First-principles data

| Crystal | Method | Specific resistance [fΩ m²] |
|---|---|---|
| Σ = 13 (134) boundary in copper | r²SCAN (CP2K, on a learned potential's structure) | 0.139 |
| a Σ3 twist (110) grain boundary in Cu with O in hole 2 | r²SCAN (CP2K, on a learned potential's structure, mesh ang: 28, transmission mesh ang: 130) | 0.623 |
| Σ5(310) Mo GB co-doped with C (interstitial position 1) and S (both open and compact substitutional positions) in a cell 3 times the base size | r²SCAN (our DFT code, on a learned potential's structure) | 1.134 |
| Σ19 grain boundary on the (116) plane of molybdenum with sulfur in interstitial hole 1 | LDA (CP2K, on a learned potential's structure) | 1.164 |
| C-doped Ru (10-11) GB (interstitial site 1) | r²SCAN (our DFT code, on a learned potential's structure, transmission mesh ang: 130) | 0.621 |
| a (11-23) grain boundary in Ru, second form, with O in hole 1 | r²SCAN (CP2K, on a learned potential's structure, mesh ang: 28, transmission mesh ang: 130) | 0.716 |
| a Σ13(510) grain boundary in Cu with C in hole 3 | r²SCAN (CP2K, on a learned potential's structure, mesh ang: 28, transmission mesh ang: 130) | 0.408 |
| clean Mo Σ3(111) GB | LDA (SIESTA, on a learned potential's structure, single-ζ) | 0.702 |
| S-decorated Σ11(113) boundary in Cu (interstitial position 1) | LDA (CP2K, on a learned potential's structure) | 0.943 |
| a (11-23) grain boundary in Ru with its roomy atom taken out | LDA (CP2K, on a learned potential's structure, grid ry: 600, mesh ang: 28, transmission mesh ang: 130) | 0.749 |